Computed values

## MgZrPdCu(1 1 0) surface [F-43m], 11.3 Å thick film
optB88-vdW results
remark: doubtful
average DOS within approximately ±0.2 eV of the Fermi level: 0.787 states/eV per atom

## MgLa2ZrO6 [P21/c], barium dopant on a lanthanum site, 1/8 substitution
HLE17 results
cell spin magnetic moment: 1 μ_B
maximum local spin moment: 0.310 μ_B

## Ti3Ir2CuGaAl2 [Amm2], neutral gallium on the iridium site, supercell size: 27 atoms, reference: pure elements
SevenNet-0 (machine-learned potential) results
energy of formation: 1.18 eV

## In3Ga3STe5, ultrathin sheet
sX-LDA results
remark: doubtful
ionisation energy: 5.74 eV

## orthorhombic perovskite NaCoF3(1 0 0) surface, 11.2 Å thick film
HSEsol results
remark: not the ground state
net spin moment: 0.60 μB/atom

## In6NPAs4 [Pm], neutral arsenic vacancy defect (site 2 of 4), supercell size: 24 atoms, reference: pure elements
SevenNet-0 (machine-learned potential) results
energy of formation: 1.32 eV

## Ag4CuS2(0001) surface [R-3m], 14.2 Å thick film
BEEF-vdW results
remark: doubtful: the average over energy may be far from the value at the Fermi level itself, and can even change the other way
average DOS within approximately ±0.2 eV of the Fermi level: 0.456 states/eV per atom

## La2TeH4 [R-3m], neutral lanthanum vacancy defect, supercell size: 49 atoms, reference: pure elements
optB88-vdW results
remark: doubtful: it includes the strain energy of another functional's geometry
energy of formation: 8.48 eV

## HfZrSn2Se8 [P3m1], Sb substituting for Se (site 7 of 8), 1 in 32
BEEF-vdW results
remark: doubtful: the moment doesn't fit the electron count, so bands are partly filled on this k-mesh
cell spin magnetic moment: 0.738 μ_B
maximum local spin moment: 0.135 μ_B

## Mg4YPt2 [P42/mnm], Ag substituting for Mg, 1 in 32
DFT-r2SCAN results
ΔE_sub: 0.34 eV

## Nb3WMo8(0 0 1) surface [Immm], 14.2 Å thick film
r2SCAN+SOC results
average DOS within approximately ±0.2 eV of the Fermi level: 0.667 states/eV per atom

## HfZr2TiN4(11-20) surface [P-6m2], 7.7 Å thick film
r2SCAN+SOC results
remark: doubtful: it includes the strain energy of another functional's geometry
surface energy γ: 2.56 J/m2

## xifengite (Fe5Si3), lithium dopant on an iron site (8-fold site), Li doping level: 10%
WC results
average DOS within approximately ±0.4 eV of the Fermi level: 0.771 states/eV per atom
spin polarisation near the Fermi level: -30.37 %
cell spin magnetic moment: 11.89 μ_B
maximum local spin moment: 1.580 μ_B

## Pt2Ag3(1 1 0) surface [P42/m], 8.9 Å thick film
vdW-DF3-opt1 results
average DOS within approximately ±0.2 eV of the Fermi level: 0.610 states/eV per atom

## Fe2Pt3(0 1 0) surface [Fdd2], 9.7 Å thick film
DFT-HSE06 results
remark: doubtful: the cells may differ in a second way, such as a distortion that only some of them made, so their differences needn't come from the stated change
E_vac − EF: 4.38 eV

## In4As3Sb [Pmm2], neutral indium vacancy defect (next to 3 As and 1 Sb), supercell size: 32 atoms, reference: pure elements
WC results
remark: doubtful: it includes the strain energy of another functional's geometry
energy of formation: 2.52 eV

## Ta9Re2Si16 [P1], distant dopant pair
vdW-DF2 results
average DOS within approximately ±0.4 eV of the Fermi level: 0.392 states/eV per atom

## Ca3Mg2In3(0 1 0) surface [Immm], 7.4 Å thick film
DFT-r2SCAN results
remark: doubtful
average DOS within approximately ±0.2 eV of the Fermi level: 0.761 states/eV per atom

## cubic Nb3Sn, copper dopant on a niobium site, 1/24 substitution
vdW-DF results
average DOS within approximately ±0.4 eV of the Fermi level: 0.997 states/eV per atom

## antifluorite Li6CoO4
Hartree-Fock results
maximum local spin moment: 2.778 μ_B

## CuSO4 [P21/m]
HSE06+D3(BJ) results
remark: not the ground state
computed VBM–CBM gap: 3.33 eV

## cubic double perovskite Sr2AlTaO6
GW (G0W0 from HSE06) results
computed widest band gap in the vicinity of the Fermi level: 5.919 eV
computed HOMO-LUMO energy gap ΔEHL: 5.919 eV

## Y2Au2In [P4/mbm], neutral Au vacancy, 30-atom cell
GAM results
average DOS within approximately ±0.4 eV of the Fermi level: 0.694 states/eV per atom

## Rb2VSe5(0 0 1) surface [C2], 14.8 Å thick film
r2SCAN+rVV10 results
remark: not the ground state
net spin moment: 0.04 μB/atom

## Ba2GeSe4 [P21/m], Te substituting for Se (site 2 of 3), 1 in 16
optB88-vdW results
remark: doubtful: it includes the strain energy of another functional's geometry
ΔE_sub: 0.60 eV

## Nb10CuRh [C2/m]
HISS+SOC results
computed VBM–CBM gap: 0.00 eV

## LaBiO2Se(1 1 0) surface [P21/m], 10.3 Å thick film
DFT-HSE06 results
electron affinity: 2.70 eV

## Nb2Pd [P4/nmm], Cu substituting for Pd, 1 in 8
HSE12s results
average DOS within approximately ±0.4 eV of the Fermi level: 0.682 states/eV per atom

## In5Ga3Se5S3 [P3m1], N substituting for S (site 1 of 3), 1 in 9
HISS results
remark: doubtful
computed widest band gap in the vicinity of the Fermi level: 0.786 eV
cell spin magnetic moment: 1 μ_B
maximum local spin moment: 0.502 μ_B

## Sr4RhAg, (010) surface slab, approximately 14 Å thick, indexed in the unit cell of the ordered structure
vdW-DF-C09 results
average DOS within approximately ±0.2 eV of the Fermi level: 0.591 states/eV per atom

## CoPTe(0 1 0) surface [P21/c], 5.8 Å thick film
DFT-r2SCAN results
⟨dNN⟩: 2.259 Å
geometric slab thickness excluding atomic radii: 4.604 Å
shortest nearest-neighbor distance: 2.106 Å

## La7Ir3 [P63mc], neutral native iridium interstitial, supercell of 40 atoms, under iridium-rich conditions
DFT-PBEsol results
energy of formation: -0.33 eV